Calculated properties

The initial uptake of WF6 after the inhibitor aniline (100 Pa; a layer with a one-molecule gap in each cell wherever it stays) on pristine TiN(100) against an amorphous SiO2 surface carrying 4.1 OH groups per nm² (precursor partial pressure 10 Pa) was studied in transition-state theory on r²SCAN+rVV10 (no better than guessing on published processes) (remark: this method missed its lab check on sticking probabilities; first steps on ideal surfaces, not a film's selectivity; one patch of a glass that a learned potential made; the slab has a lower form; this approach missed its lab check on selectivity; uptake on TiN(100) is rough), where its log10(rate on TiN(100) / rate on SiO2) at 250 °C equals 4.5, its log10(rate on TiN(100) / rate on SiO2) at 400 °C equals 3.9 and its log10(rate on TiN(100) / rate on SiO2) at 550 °C equals 3.5.